SnGeSeS [Cm] (superlattice period 2 + 2) was studied in PBEsol, where its mean nearest-neighbour (NN) distance of selenium for a coordination number of 6 equals 2.890 Å and its mean nearest-neighbour (NN) distance of sulfur for a coordination number of 6 equals 2.858 Å.